Simulation summary

| Compound | Space group | System | Method | CBM depth below vacuum [eV] |
|---|---|---|---|---|
| ordered Cd₀.₅Zn₀.₅S (112̄0) | P3m1 | 3.9 Å film | GGA-PBEsol | 3.57 |